First-principles data

1. monoclinic SrCu$_{5}$Te$_{6}$ (C2/m, monoclinic): AM05 density of states within about 0.4 eV of the Fermi level 0.412 states/eV per atom
2. Pt2NiAgCo8 (P2/m), +2% uniaxial strain along [010]: HISS density of states within about 0.4 eV of the Fermi level 0.247 states/eV per atom, spin polarisation near the Fermi level -30.52 %, largest spin moment on one atom 2.413 μB